Simulation summary

Formula  Symmetry  Case  Method  Result
WMoS2Se2  -  sheet, +1.6% biaxial strain in its plane  r2SCAN meta-GGA  calculated minimum vertical band gap 1.675 eV
ZrPtS4  P2/m, No. 10  -  DFT-LDA  harmonic average of the effective mass of holes over crystal directions 0.534 m_0
ordered Sn1.5Ge0.5SiN4  C2, No. 5  +1.6% uniaxial strain along [010]  WC  harmonic average of the effective mass of holes over crystal directions 1.490 m_0
Pt2Ni2GeSi3  P4mm  -2% biaxial strain in the (001) plane  PET-OMat-S (machine-learned potential)  volume 14 A^3/atom